Formula & System & Method & Remark & Isotropic ⁶³Cu hyperfine coupling a [MHz] \\
\hline
corundum (Al$_{2}$O$_{3}$) & Cu–N complex ($\mathrm{Cu_{i}}$–$\mathrm{N_{O}}$), charge +3, spin 3/2, about C1 symmetry, nucleus: Cu with 5 O at 1.91 to 1.98 Å, 1 N at 1.93 Å and 1 Al at 2.28 Å, part of the defect, 1.93 Å from the atom with the most spin & DD-PBE0 on HSE06 geometries & transition-metal guests' couplings missed their lab check; much of the isotropic part may be the PAW potential's error; the orbital term is left out, and may be large & -212 \\